Calculations on FeCaSrBaO5 in Imm2 with PET-OMat-S (machine-learned potential) yield a frequency of the lowest Γ-point optical mode (negative values denote imaginary frequencies) of 71.20 cm^-1. Calculations on ReTi2Hf in Immm with HSE yield a frequency of the lowest Γ-point optical mode (negative values denote imaginary frequencies) of 102.1 cm^-1. Calculations on chalcopyrite AlAgSe2 (at 2 GPa) with GGA-PBEsol yield a frequency of the lowest Γ-point optical mode (negative values denote imaginary frequencies) of 13.22 cm^-1. With MACE-MPA-0 (machine-learned potential), we obtain for Ti2Ba3Se6 in I4/mmm a frequency of the lowest Γ-point optical mode (negative values denote imaginary frequencies) of 34.12 cm^-1. Calculations on IrTaGe in F-43m (-2% biaxial strain in the (110) plane) with GGA-PBEsol yield a frequency of the lowest Γ-point optical mode (negative values denote imaginary frequencies) of 179.4 cm^-1, an average high-frequency dielectric constant of 18.38 and a direction-averaged n(0) of 4.287. With GGA-PBEsol, we obtain for Cu7Ag in P4/mmm a frequency of the lowest Γ-point optical mode (negative values denote imaginary frequencies) of 66.93 cm^-1. With r²SCAN+D3(BJ)-ATM, we obtain for ZnAl2O4 spinel in Fd-3m (-3% biaxial strain in the (110) plane) a frequency of the lowest Γ-point optical mode (negative values denote imaginary frequencies) of 196.4 cm^-1, an average high-frequency dielectric constant of 3.195 and a direction-averaged n(0) of 1.787. When unstrained ZnAl2O4 (gahnite (spinel), Fd-3m) is measured, the refractive index is 1.79 (at 589 nm). With PBE0, we obtain for CsRb2KF4 in Imm2 a frequency of the lowest Γ-point optical mode (negative values denote imaginary frequencies) of -48.54 cm^-1.